{"formula": "Zr5Ir3 (11-22) surface", "sg": "P6122", "xc": "DFT (r2SCAN)", "E_surf [J/m2]": 1.98}
{"formula": "TiW2Re (015) surface", "sg": "Immm", "xc": "DFT (r2SCAN)", "E_surf [J/m2]": 3.62}
{"formula": "Ba8Sr7WO4(O2)14 (010) surface", "sg": "P1", "xc": "DFT (r2SCAN)", "remark": "perhaps lowered by a distortion", "E_surf [J/m2]": 0.52}
{"formula": "SnPOF7 (100) surface", "sg": "Pbca", "xc": "r²SCAN+rVV10", "E_surf [J/m2]": 0.16}
{"formula": "MgHf3N4", "sg": "Pm-3m", "case": "(100) surface", "xc": "r²SCAN+rVV10", "E_surf [J/m2]": 1.88}
{"formula": "HeCa3Al2O6 (102) surface", "sg": "I4/mmm", "xc": "DFT (r2SCAN)", "E_surf [J/m2]": 1.15}
{"formula": "LaPd2GaSi (100) surface", "sg": "P4/nmm", "xc": "DFT (r2SCAN)", "E_surf [J/m2]": 1.25}
{"formula": "discandium carbide (Sc2C)", "sg": "P-3m1", "case": "(0001)-oriented surface", "xc": "r²SCAN+rVV10", "E_surf [J/m2]": 1.10}
{"formula": "Zr3InN", "sg": "Cmcm", "case": "(001) surface", "xc": "DFT (r2SCAN)", "E_surf [J/m2]": 1.80}
{"formula": "Cu3VTe2Se2 (001) surface", "sg": "Cmm2", "xc": "DFT (r2SCAN)", "E_surf [J/m2]": 0.46}
{"formula": "CsCu2TaSe4", "sg": "Ama2", "case": "(010) surface", "xc": "r²SCAN+rVV10", "E_surf [J/m2]": 0.21}
{"formula": "Cd5SeS4 (001) surface", "sg": "I-4m2", "xc": "r²SCAN+rVV10", "E_surf [J/m2]": 0.66}
{"formula": "Y2Zn2Te (01-15) surface", "sg": "R-3m", "xc": "DFT (r2SCAN)", "E_surf [J/m2]": 0.85}
{"formula": "zinc chromite (ZnCr2O4)", "sg": "Fd-3m", "case": "(100)-oriented surface", "xc": "r²SCAN+U", "remark": "may be polar", "E_surf [J/m2]": 2.06}
{"formula": "W7Mo (01-15) surface", "sg": "R-3m", "xc": "DFT (r2SCAN)", "E_surf [J/m2]": 3.81}
{"formula": "KBa7W8O32", "sg": "I-4", "case": "(101) surface", "xc": "DFT (r2SCAN)", "E_surf [J/m2]": 0.52}
{"formula": "TlAgTe (100) surface", "sg": "Pnma", "xc": "DFT (r2SCAN)", "E_surf [J/m2]": 0.24}
{"formula": "V2WO6 (210) surface", "sg": "P42/mnm", "xc": "DFT (r2SCAN)", "E_surf [J/m2]": 1.19}
{"formula": "ZnSn(BO3)2 (10-17) surface", "sg": "R-3", "xc": "DFT (r2SCAN)", "E_surf [J/m2]": 0.96}
{"formula": "Ba3In2WO9 (10-12) surface", "sg": "P-3m1", "xc": "DFT (r2SCAN)", "E_surf [J/m2]": 1.13}
{"formula": "Sr2YbNbO6", "sg": "P21/c", "case": "(11-1) surface", "xc": "r²SCAN+rVV10", "E_surf [J/m2]": 1.37}
{"formula": "Ba2AlGe2 (010) surface", "sg": "Ibam", "xc": "DFT (r2SCAN)", "E_surf [J/m2]": 0.35}
{"formula": "Sc3Ir2In3 (11-20) surface", "sg": "P-62m", "xc": "DFT (r2SCAN)", "E_surf [J/m2]": 1.41}
{"formula": "Fe8Co2Ga (112) surface", "sg": "C2/m", "xc": "DFT (r2SCAN)", "E_surf [J/m2]": 2.37}
{"formula": "LaZn2PN4 (10-10) surface", "sg": "P3121", "xc": "DFT (r2SCAN)", "E_surf [J/m2]": 1.57}
{"formula": "Mg8Cd7SnTe4Se12 (-121) surface", "sg": "P1", "xc": "DFT (r2SCAN)", "E_surf [J/m2]": 0.37}
{"formula": "Ni2Ir (010) surface", "sg": "Immm", "xc": "r²SCAN+rVV10", "E_surf [J/m2]": 2.59}
{"formula": "Sr2MgUO6", "sg": "P21/c", "case": "(11-3) surface", "xc": "DFT (r2SCAN)", "E_surf [J/m2]": 1.13}
{"formula": "Zn16PbSi16Sb31 (40-1) surface", "sg": "C2", "xc": "DFT (r2SCAN)", "E_surf [J/m2]": 0.68}
{"formula": "Ba2Ca2Bi3 (10-1) surface", "sg": "C2/m", "xc": "r²SCAN+rVV10", "E_surf [J/m2]": 0.50}
{"formula": "Y4TlS2 (131) surface", "sg": "Cmcm", "xc": "r²SCAN+rVV10", "E_surf [J/m2]": 1.17}
{"formula": "ZrTaN", "sg": "P4/nmm", "case": "(001) surface", "xc": "DFT (PBEsol)", "E_surf [J/m2]": 1.91}